According to r2SCAN+rVV10, cobalt at the titanium position in 1T-TiTe2 (1 out of 9) has a substitutional energy of 2.59 eV.
At the DFT (LDA) level, cadmium at the bismuth position (site 2 of 2) in CaBi2ZrO6 [R3] (1 out of 8) (remark: doubtful: it includes the strain energy of another functional's geometry) shows a substitutional energy of 1.65 eV.
At the DFT-HSE06 level, titanium at the niobium position in Nb3S4 [P6_3/m] (1 out of 12) shows a substitutional energy of -0.57 eV.
At the DFT-HSE06 level, cadmium at the zinc position (site 2 of 3) in Ca6Zn5Ga [C2/m] (1 out of 15) shows a substitutional energy of -0.25 eV.
According to r2SCAN+rVV10, cadmium at the indium position (4-fold site) in Pd3In7 [Im-3m] (1 out of 28) (remark: doubtful: it includes the strain energy of another functional's geometry) has a substitutional energy of 0.28 eV.
At the r2SCAN+rVV10 level, nickel at the iridium position (site 1 of 3) in Ca2Ir4InGe3 [C222] (1 out of 12) shows a substitutional energy of 0.63 eV.
According to PET-OMat-S (machine-learned potential), Si substituting for As (5-fold site) in HfZrGe2As2 [P4mm] (1 in 8) has a substitutional energy of 1.31 eV.
According to r2SCAN+rVV10, molybdenum at the titanium position in Heusler TiCo2Al (1 out of 8) has a substitutional energy of 1.30 eV.
According to DFT-PBEsol, tungsten at the titanium position (site 1 of 3) in TaTi5C4Si2 [P-3m1] (1 out of 20) has a substitutional energy of 1.15 eV.
At the DFT-HSE06 level, lead at the thallium position (site 2 of 2) in AuTlSb [Pna2_1] (1 out of 8) shows a substitutional energy of 0.31 eV.
At the DFT-PBEsol level, germanium at the nickel position in L12 Ni3Sn [Pm-3m] (1 out of 24) shows a substitutional energy of 0.70 eV.
According to rev-vdW-DF2, tungsten at the platinum position in A15 Nb3Pt [Pm-3n] (1 out of 8) (remark: doubtful: it includes the strain energy of another functional's geometry) has a substitutional energy of 1.23 eV.
At the DFT-r2SCAN level, mercury at the copper position in chalcopyrite CuInTe2 (1 out of 10) (remark: doubtful) shows a substitutional energy of 0.76 eV.
According to DFT-r2SCAN, scandium at the titanium position (site 1 of 2) in Ti3V2CrC6 [C2/m] (1 out of 6) (remark: doubtful: it includes the strain energy of another functional's geometry) has a substitutional energy of 0.37 eV.
At the MACE-MPA-0 (machine-learned potential) level, Cu substituting for Pt (next to 4 Ge, 3 Pd and 3 Pt) in PdPt2NiGe2 [P3m1] (1 in 12) shows a substitutional energy of 0.89 eV.
According to DFT-HSE06, aluminum at the indium position in In2Ga2PAs3 [Amm2] (1 out of 8) has a substitutional energy of -0.62 eV.
According to DFT (LDA), arsenic at the sulfur position in Y2S2Se [Immm] (1 out of 14) (remark: doubtful: it includes the strain energy of another functional's geometry) has a substitutional energy of 3.50 eV.
At the BEEF-vdW level, In substituting for Ga in CaRh2GaSi [I4mm] (1 in 5) shows a substitutional energy of 0.95 eV.
At the PET-OMat-S (machine-learned potential) level, aluminum at the platinum position (8-fold site) in Pt2AuZn7 [P3m1] (1 out of 6) shows a substitutional energy of 1.47 eV.
According to DFT-HSE06, nickel at the gold position in PtAu2Zn [P4/mmm] (1 out of 16) has a substitutional energy of 0.21 eV.
According to r2SCAN+rVV10, aluminum at the manganese position in MnBiAsO5 [P-1] (1 out of 4) (remark: doubtful: it includes the strain energy of another functional's geometry) has a substitutional energy of -0.99 eV.
According to DFT-r2SCAN, arsenic at the tellurium position in BeCu2SnTe4 [I-4] (1 out of 16) has a substitutional energy of 0.59 eV.
According to MACE-MPA-0 (machine-learned potential), aluminum at the magnesium position in MgPt2 [I4_1/amd] (1 out of 8) has a substitutional energy of -0.45 eV.
According to DFT-r2SCAN, copper at the iridium position in Ir4Ni [C2/m] (1 out of 24) has a substitutional energy of 0.33 eV.